Simulation summary

crystal & symmetry & system & theory & calculated band gap E$_g$ [eV] \\
\hline
trigonal O$_3$Sr$_2$Y & #164 & P3m1 order with 17% unlike pairs & DFT-HSE06 & 0.00 \\